r2SCAN+rVV10 gives the reaction AlMe2(OiPr) → AlMe(OiPr)* + Me* (AlMe2(OiPr) = isopropoxodimethylaluminium) at a full inhibitor layer of butanethiol (bound by BuSH → C4H9S* + ½ H2; 5.7 per nm²), less one molecule per cell, on clean Ru(0001) (1.57 nm² surface unit cell) an interatomic distance between the reacting aluminum and carbon atoms at the transition state of 2.62 Å, an interatomic distance between the reacting aluminum and ruthenium atoms at the transition state of 2.44 Å and an interatomic distance between the reacting carbon and ruthenium atoms at the transition state of 2.17 Å.

a collision-limit estimate on CCSD(T)//PBE0-D3(BJ) gives the gas-phase reaction TiCp2(OEt)2 → TiCp2(OEt) + OEt (remark: not checked against measurements) an upper bound on log10(k∞/s⁻¹) at 200 °C of -12.5, an upper bound on log10(k∞/s⁻¹) at 300 °C of -6.6 and an upper bound on log10(k∞/s⁻¹) at 400 °C of -2.5.

ωB97M(2)//PBE0-D3(BJ) predicts that the gas-phase reaction AlH2(OiPr) → AlH(OiPr) + H (remark: not checked against measurements) has a bond dissociation energy at 298 K (as an enthalpy) of 355.5 kJ mol⁻¹.

HSE06 ΔSCF on r2SCAN geometries gives an O interstitial (O_i) in ordered Hf0.5Zr0.5O2 in Pc (polar orthorhombic phase, Hf and Zr in alternate (001) planes, charge 0, on the O site with 2 Zr at 2.04 to 2.16 Å and 1 Hf at 2.13 Å, atom: Zr with 8 O at 2.08 to 2.36 Å, 2.2 Å from the defect) (remark: such values missed their lab check, which had only other elements) a change in zirconium 3d binding energy from its perfect-crystal value of -0.03 eV.